- Si, $\mathrm{Al_{Si}}$-$\mathrm{Al_{Si}}$ associate, global-minimum configuration found for each charge state: r2SCAN meta-GGA (remark: the pair may not be bound) relaxation volume in charge state -2 with the Fermi level at the valence band maximum 10.7 Å^3, relaxation volume for q = -2, E$_{F}$ at the CBM 16.4 Å^3, dΔE_f/dε for (001) in-plane biaxial strain (positive in tension), q = -2, ε$_{F}$ = 0 at the VBM -82 meV/%, slope of defect formation energy vs. tensile strain, uniaxial stress along [110], charge -2, Fermi level at the valence band edge -38 meV/%